compound	space group	system	method	remark	result
clean W(110)	-	reaction Mo(cht)(CO)3 → C10H7MoO3* + H* (by C-H scission; Mo(cht)(CO)3 = tricarbonyl(cycloheptatriene)molybdenum) at a full inhibitor layer of bis(dimethylamino)dimethylsilane (bound by SiMe2(NMe2)2 → SiC4H12N* + C2H6N*; 1.3 per nm²), less one molecule per cell,, 1.48 nm² cell	r2SCAN+rVV10	not checked against measurements	energy of the transition state with respect to the separated reactants -4.65 eV; ETS − EIS, with the adsorbed state as initial state (IS) 0.70 eV; change in transition-state energy on inhibition, inhibited minus uninhibited, most favourable site on each surface 1.46 eV; final-state energy with products adsorbed, relative to reactants at infinite separation -5.57 eV
single interstitial Al atom in a-La2Si2O7	-	charge +2, Fermi level at mid-gap, mean over cells' lowest sites	r2SCAN+rVV10 on r2SCAN geometries	not checked against measurements; a learned potential made the glass; charge or spin leaves the guest in some cells	E_sol (ref. bulk Al) -1.80 eV; formation energy with μ_Al set to the energy of an isolated Al atom -5.54 eV
methylated a-SiO2 representing SiOCH, with surface densities of 2.8 nm⁻² for Si-CH3 and 1.4 nm⁻² for OH	-	reaction Ru(dmbd)(CO)3 → Ru(dmbd)(CO)2* + CO (Ru(dmbd)(CO)3 = tricarbonyl(2,3-dimethylbutadiene)ruthenium), 1.45 nm² cell, gas at 10 Pa	transition-state theory on rev-vdW-DF2//r2SCAN+rVV10	this method missed its lab check on sticking probabilities; one patch of a glass that a learned potential made; the slab may have a lower form	common logarithm of the net per-site reaction rate in s⁻¹ at 150 °C, competition from other reactions ignored -13.9; common logarithm of the net per-site reaction rate in s⁻¹ at 250 °C, competition from other reactions ignored -11.5; common logarithm of the net per-site reaction rate in s⁻¹ at 350 °C, competition from other reactions ignored -9.9; common logarithm of the net per-site reaction rate in s⁻¹ at 450 °C, competition from other reactions ignored -8.7
Hf0.5Zr0.5O2 (polar orthorhombic Pca2₁) doped with Er on 6.25% of the cation sublattice and charge-balanced by vacancies on 1.56% of O sites	-	(111) film at +2% biaxial strain, one quasi-random Hf15Zr15Er2O63 cell	PBEsol	not checked against measurements	a-axis lattice constant 5.291 Å; lattice constant b 5.092 Å; cell length c 5.117 Å
aqueous conversion of [CoF5(H2O)]²⁻ (octahedral, singlet) to [CoF5(H2O)]²⁻ (octahedral, quintet)	-	-	ωB97M-V/SMD//B3LYP-D4 with no outer waters	not checked against measurements; a species may have a lower form	standard Gibbs free energy change at 25 °C -11.5 kJ/mol
neutral Br atom interacting with a neutral Re atom in vacuum	-	lowest electronic state found, head-on collision, by centre-of-mass energy	scalar-relativistic r2SCAN	not checked against measurements; lacks spin-orbit coupling, which matters here	distance of closest approach r0 at E = 1 eV 1.857 Å; distance of closest approach r0 at E = 3 eV 1.785 Å; distance of closest approach r0 at E = 10 eV 1.635 Å; distance of closest approach r0 at E = 30 eV 1.428 Å; distance of closest approach r0 at E = 100 eV 1.164 Å
zinc-blende Ge0.5Si0.5	-	Fe_{Ge} defect, ordered model, charge -1, 1 unpaired electron	r2SCAN	rough, as its electronic state depends on the k-points	on-site spring constant k_min of iron in the most compliant direction 13.4 eV/Å²; on-site force constant of Fe along the intermediate principal axis 13.4 eV/Å²; on-site force constant of Fe along the stiffest direction 16.5 eV/Å²
gas-phase dissociation InMe(SH)⁺ → In(SH) + CH3⁺	-	-	ωB97M-V//ωB97X-D3(BJ)	not checked against measurements	dissociation energy D_0 4.08 eV
neutral Ti atom interacting with a neutral Ta atom in vacuum	-	lowest electronic state found, relative to the separate atoms	scalar-relativistic Hartree-Fock	not checked against measurements	interatomic potential energy U(r) at r = 0.3 Å 9013.5 eV; interatomic potential energy U(r) at r = 0.35 Å 6005.7 eV; interatomic potential energy U(r) at r = 0.4 Å 4097.3 eV; interatomic potential energy U(r) at r = 0.45 Å 2852.9 eV; interatomic potential energy U(r) at r = 0.5 Å 2038.7 eV; interatomic potential energy U(r) at r = 0.6 Å 1113.1 eV
HfSiO4	I41/amd	B_{Si}-Vac_{O}, in its lowest form at each charge	HSEsol	not checked against measurements	minimum eigenvalue of the elastic dipole tensor P(q = +1), electron chemical potential at the VBM (positive for a defect that expands the host) -12.5 eV; middle principal elastic dipole moment at charge +1, Fermi level at VBM (sign convention: positive expands the crystal) -11.1 eV; highest elastic dipole principal value for the defect with charge +1, Fermi level at the top of the valence band (expansion positive) -0.5 eV
low-density amorphous InGaZnO4 (5.24 g/cm³)	-	Zn atom (neighbours O at 1.85, 1.86 and 1.90 Å; nearest metal Ga at 3.10 Å; 2.3 Å from the defect) at an O vacancy (charge +2; the missing O was bonded to 2 Ga and 1 Zn; nearest metals Zn at 2.3 Å, Ga at 2.5 Å, Ga at 2.7 Å, In at 3.3 Å and Ga at 3.8 Å)	LAK ΔSCF on r2SCAN geometries	not checked against measurements; a learned potential made the glass; includes a lasting rearrangement of the glass; without the cell's charged background, about 0.2 eV higher per unit of positive charge	core-electron binding energy shift ΔCEBE of Zn 2p from the Zn mean in the defect-free film 0.45 eV
a-InZnO (In:Zn = 1:5)	-	O atom (bonded to 1 In and 3 Zn; 3.42 Å from the defect) at an O vacancy (charge +2; the missing O was bonded to 3 In; nearest metals In at 2.1 Å, In at 2.3 Å, In at 2.9 Å, Zn at 2.9 Å and Zn at 3.1 Å)	HSE06 on r2SCAN geometries	such values missed their lab check; a learned potential made the glass; includes a lasting rearrangement of the glass	¹⁷O QCC (C_Q) -3.28 MHz
the gas-phase reaction [WCl5]2 → 2 WCl5	-	-	a collision-limit estimate on r2SCAN-D4//PBE0-D3(BJ)	not checked against measurements; a ground state's spin is unsure; spin-orbit coupling is treated only roughly; at the collision or kT/h limit	log10 k∞ (s⁻¹), upper bound, 300 °C 13.1; log10 k∞ (s⁻¹), upper bound, 400 °C 13.1
clean NiAl(110) slab	-	surface Ni atom (bonded to 6 Al and 4 Ni, and to 2 C of the adsorbate; 0.1 Å above the adsorbate-free surface's top heavy atom; one of 2 alike) beside intact adsorbed C2H2, coverage 1.08 per nm²	r2SCAN ΔSCF on r2SCAN+rVV10 geometries	its lab check passed, but had no case like this	Ni 2p3/2 core-level binding energy relative to EF (calibrated against one experimental peak) 852.56 eV; Ni 2p3/2 core-level shift with respect to the substrate line -0.32 eV; Ni 2p3/2 initial-state shift vs. the substrate line -0.19 eV; core-hole screening contribution to the Ni 2p3/2 BE shift relative to the substrate signal -0.13 eV
MFM capacitor at V = 0 (film: Pca21 Hf0.5Zr0.5O2 (001), both electrodes: W (110))	-	8 cation planes thick, ordered alloy, at +1% biaxial strain, bcc W strained to fit the film, abrupt single-domain model, polarization counted from cubic fluorite	RPBE on r2SCAN+rVV10 geometries	the same calculation in r2SCAN+rVV10 missed its lab check; includes any change in the interface's bonding	electron barrier with polarization pointing away from the electrode minus that with it pointing toward the electrode -0.28 eV
gas-phase dissociative electron attachment e⁻ + Mo(NtBu)2(NMe2) → Mo(NtBu)(NMe2) + NtBu⁻	-	-	r2SCAN-D4//ωB97X-D3(BJ)	not checked against measurements	thermochemical threshold Eth(0 K) 4.46 eV